{"formula": "Mn3Si", "sg": "Fm-3m", "xc": "AM05", "density of states within about 0.2 eV of the Fermi level [states/eV per atom]": 1.073, "mean Fermi velocity [10⁵ m/s]": 1.770, "spin polarisation near the Fermi level [%]": 65.77, "largest spin moment on one atom [μB]": 2.034, "expt.": "ordered moment = 2 μB (Heusler type, for Mn, Mn I site, approximate)"}